DFT results

Formula	Symmetry	Case	Theory	Remark	Result
GaN:Sn (P63mc, [Sn] = 2.7×10²¹ cm⁻³, 6.25% of N sites)	-	periodic dopants in charge state q = 0, undoped lattice parameters from r2SCAN, w/o SOC	LAK on r2SCAN geometries	not checked against measurements	valence-band velocity renormalisation factor relative to the pristine band, unfolded, at one hole per dopant 0.94; surviving spectral weight of the unfolded band (VB, at the energy for 1 hole/dopant) 53 %; Sn character of the VB at the one-hole-per-dopant Fermi level 0.3 %; replaced-atom fraction of the undoped host valence band at the level that one hole per dopant would reach 4.7 %
GaN (gallium nitride)	P63mc	nitrogen recoil atom, hexagonal wurtzite lattice, struck atom bound to 4 gallium atoms, cell of 192 atoms at 0 K, knocked in the [0.19 0.81 -1 0.17] direction, 14° from heading straight for a bonded atom, initial line of flight missing the gallium atom 1.9 Å ahead by 0.5 Å	r2SCAN molecular dynamics	not checked against measurements	excess energy of the relaxed damaged cell over the undamaged cell following a recoil of 20.6 eV 6.48 eV
amorphous SiO2 surface carrying 4.1 × 10¹⁴ OH/cm²	-	band of the Si-O stretch of OH bonded to Si (mixed with the symmetric Si-O stretch of OH bonded to Si; motion of the slab's own bonds; the 3rd highest in wavenumber of 3 such; one mode per cell) at the reacting site after the step O-H* + SiMe3Cl → O-SiMe3* + HCl, slab model with a cell area of 1.5 nm²	rev-vdW-DF2	not checked against measurements; one small patch, and a learned potential made the glass; the product may have lower forms	infrared intensity per cell for polarization perpendicular to the surface 7.1 km/mol
the reaction CH2CCHC* → CHCCHC* + H* on Al/Cu-terminated θ-CuAl2(101)	-	-	optB88-vdW//rev-vdW-DF2	not checked against measurements	reaction energy with each species adsorbed separately 0.66 eV
non-crystalline In–Ga–Zn oxide with [In]:[Ga]:[Zn] = 2:1:3	-	In atom (with a share of the trapped electrons; neighbours O at 2.10, 2.10 and 2.38 Å; nearest metal Zn at 2.64 Å; 1.61 Å from the defect) at an O vacancy (charge 0; the missing O was bonded to 2 In and 2 Zn; nearest metals In at 1.6 Å, Zn at 1.8 Å, In at 2.3 Å, Zn at 2.5 Å and Zn at 3.4 Å)	r²SCAN	not checked against measurements; a learned potential made the glass; with the core hole its sign may differ	initial-state chemical shift of the In 1s binding energy from its mean in the defect-free film 0.34 eV; In 1s BE shift (initial state only, same atom, defective minus pristine) 0.07 eV
1L MoS2, fluorine-for-sulfur substitution, 8.6 atoms/nm²	-	removal of one surface atom as MoF6(g), in-plane supercell area: 1.40 nm2	RPBE//r2SCAN+rVV10	not checked against measurements; a rebuilt layer, which a real surface needn't reach; an upper bound	energy of removal at the most favourable site found, using surface ligands where any are needed 6.76 eV
reaction CHCHCHCHCCH* + O* → CHCCHCHCCH* + OH* on the W(110) surface	-	-	optB88-vdW//rev-vdW-DF2	the same calculation in rev-vdW-DF2 missed its lab check	activation energy relative to the separately adsorbed reactants 1.73 eV
hydroxylated m-HfO2(-111) slab with 2.3 singly coordinated and 2.3 bridge-bonded OH groups per nm² of surface	-	surface O atom (bonded to 2 H and Hf; donating an H bond to O; 0.1 Å above the adsorbate-free surface's top heavy atom) beside intact adsorbed SnCl4, adsorption density 0.76 nm⁻²	r2SCAN on r2SCAN+rVV10 geometries	a bond of the surface opens	initial-state Bader charge of O (no core hole) -1.35 e; QTAIM charge of O in the presence of the core hole, including the hole's charge -0.88 e
elementary step CoI2* → CoI* + I* at the Co/Si-terminated (110) surface of CoSi2	-	-	rev-vdW-DF2	DFT didn't follow the whole path	Co-I bond length in the transition state (breaking bond) 2.76 Å; TS imaginary mode frequency with a frozen slab (absolute value) 56 cm^-1; net Bader charge of the adsorbate at the transition state -0.43 e; ZPE correction to E_a,fwd -0.01 eV
InP	F-43m	ordered alloy with As on 1 of 8 P sites, neutral In8P7As cell of symmetry F-43m, in shear on (111) along [11-2], other stresses relaxed	r²SCAN	-	relative volume change at 1.4% shear strain 0.0 %; relative volume change at 3.5% shear strain 0.0 %; relative volume change at 7% shear strain -0.1 %; relative volume change at 10.5% shear strain -0.3 %; relative volume change at 14% shear strain -0.6 %; relative volume change at 17.5% shear strain -1.0 %
non-crystalline In–Ga–Zn oxide with [In]:[Ga]:[Zn] = 1:4:1	-	O atom (neighbours In at 2.08 Å (which has 5 O), In at 2.12 Å (5 O), In at 2.12 Å (6 O); 2.32 Å from the defect) at an O vacancy (charge +2; the missing O was bonded to 3 In and 1 Ga; nearest metals In at 2.4 Å, In at 2.5 Å, In at 2.5 Å, Ga at 2.5 Å and Ga at 3.2 Å), 1 eV broadening applied, energy calibrant: measured ZnO peak	LAK with a full core hole on r2SCAN geometries	such values missed their lab check; a learned potential made the glass; includes a lasting rearrangement of the glass	X-ray absorption onset E_onset at the O K edge (0.25 Mb criterion) 531.56 eV; intensity-weighted mean energy of the O K-edge absorption (528–548 eV) 537.99 eV; O K-edge XANES peak energy (peak 1 of 2) 532.7 eV; position of the 2nd of 2 oxygen K-edge absorption peaks 538.3 eV
3C-SiC (F-43m) containing 1.5×10²¹ cm⁻³ of substitutional Pb_C (3.12% of the C sublattice)	-	periodic dopants in charge state q = 0, undoped lattice parameters from r2SCAN, w/o SOC	LAK on r2SCAN geometries	not checked against measurements; the valence band edge is ill-defined	doping-induced shift of the lowest VBM-derived level -0.312 eV; weight of the lowest split VBM level in the spectral function 75 %; energy shift upon doping of the second-lowest component of the split valence band maximum 1.301 eV; share of the valence-band-edge spectral weight in the second-lowest split level 20 %
MoN (molybdenum mononitride)	Pnma	Nb substituting for Mo, element-rich limits at μ_i = μ_i(pure element) or where a vacancy formation energy reaches zero, other compounds neglected	r²SCAN	not checked against measurements; the perfect host can distort, which makes this less sure	heat of solution of bulk niobium at the Mo-rich limit -1.25 eV; heat of solution of bulk niobium at the N-rich limit -2.27 eV
zincblende gallium phosphide	F-43m	Pd substituting for Ga, total magnetization (μB): 2 for q = -1, 1 for q = -2	HISS	the spin is unsure; such values missed their lab check	vertical emission energy for recombination of a conduction band electron with the defect in charge state -1 0.75 eV; vertical photoionization energy for electron emission from charge state -2 1.11 eV; vertical optical emission energy, defect to valence band, charge -2 before capture 1.43 eV; vertical excitation energy from the VBM to the defect level, initial charge state -1 1.80 eV
α-quartz germanium dioxide	P3121	Si substituting for Ge adjacent to Y substituting for Ge, charge 0, spin 1/2, about C1 symmetry, nucleus: Ge with 4 O at 1.73 to 1.80 Å, 1.8 Å from the atom with the most spin	PBEsol on HSE06 geometries	a lower, rearranged state exists	⁷³Ge quadrupolar coupling constant -11.6 MHz; atomic spin population (Voronoi partitioning) -0.007 electrons
non-crystalline In–Ga–Zn oxide with [In]:[Ga]:[Zn] = 2:1:2	-	Ga atom (bonded to 4 O; 3.21 Å from the defect) at an O vacancy holding one H (charge +1; as H on metal; the missing O was bonded to 1 In, 1 Ga and 1 Zn; nearest metals Ga at 1.7 Å, In at 2.3 Å, Zn at 2.4 Å, In at 3.3 Å and Zn at 3.3 Å)	r²SCAN	not checked against measurements; a learned potential made the glass; without the cell's charged background, about 0.2 eV higher per unit of positive charge; with the core hole its sign may differ	initial-state chemical shift of the Ga 1s binding energy from its mean in the defect-free film 0.33 eV; Ga 1s BE shift (initial state only, same atom, defective minus pristine) 0.01 eV
cassiterite (tin dioxide)	-	Pt at an interstitial site, most stable configuration on the diffusion path	GGA-PBEsol	not checked against measurements	relaxation volume ΔV_rel of the +2 charge state, Fermi energy at the valence band edge 15.1 Å^3; relaxation volume in charge state +2 with the Fermi level at the conduction band minimum 32.3 Å^3
N diffusing outward at the Ni(111) surface in the ferromagnetic state	-	least strongly bound atom of the N adlayer (4.2 nm⁻², 2 per cell), from its lowest-energy site within 2.15 Å below the surface to its lowest-energy adsorption site, other adatoms remaining on the surface	r2SCAN+rVV10 on rescaled rev-vdW-DF2 geometries	not checked against measurements; the saddle leads to a state with another adatom moved	overall classical barrier height (ZPE excluded) 0.42 eV
adsorbed CHOH on Me-amd-precovered (2.4 nm⁻²) Ru(10-15)	-	1.69 nm² cell, Me-amd: N,N'-dimethylacetamidinate	rev-vdW-DF2	this method missed its lab check on clean surfaces; the clean surface's cell may differ in width	change in adsorbate binding energy from the clean surface (positive = weakened, negative = strengthened) 0.12 eV
a-InGaO (In:Ga = 2:1)	-	Ga atom (bonded to 4 O; 2.08 Å from the defect) at an O vacancy (charge +2; the missing O was bonded to 2 In and 2 Ga; nearest metals In at 1.8 Å, Ga at 2.1 Å, In at 2.2 Å, Ga at 2.6 Å and Ga at 3.4 Å)	LAK on r2SCAN geometries	such values missed their lab check; a learned potential made the glass; includes a lasting rearrangement of the glass; the sign means little, as η is near 1	⁷¹Ga quadrupolar coupling constant C_Q 21.2 MHz
a-InZnO (In:Zn = 1:5)	-	O atom (bonded to 2 In and 1 Zn; 3.10 Å from the defect) at an O vacancy holding one H (charge +1; as H on metal; the missing O was bonded to 2 In and 2 Zn; nearest metals Zn at 1.9 Å, In at 2.2 Å, In at 2.4 Å, Zn at 2.7 Å and Zn at 3.6 Å)	HSE06 on r2SCAN geometries	such values missed their lab check; a learned potential made the glass	¹⁷O QCC (C_Q) 5.03 MHz
orthorhombic lead zirconate	-	Co substituting for Pb, at the 4g position with 4 O nearest neighbors at 2.50 Å on average	r²SCAN	-	on-site magnetic moment of Co in the -2 charge state, integrated over the PAW sphere 1.34 Bohr magnetons
diamond(111), with one H on each top C atom	-	etch step (*C)3CH + Br(g) → (*C)3C• + HBr(g) (Br• taking H), 0.88 nm² cell	HSE06-D3(BJ)//r2SCAN+rVV10	not checked against measurements; without the halogen atom's spin-orbit coupling	reaction energy ΔE = E(separated products) − E(separated reactants) 0.51 eV
an O vacancy near the interface of HfO2/SiO2 on Si(001) (model 2)	-	1.1 Å into the amorphous HfO2 from interface 3, the second interface of SiO2 with HfO2, at a site bonded to 2 Hf + 1 Si	HISS	one site in one model; includes a wider rearrangement of the stack; not converged with the cell's size; a lower structure may be missing; the same calculation in HSE06 missed its lab check	U_eff = E(q+1) + E(q−1) − 2E(q) at q = +1 -1.90 eV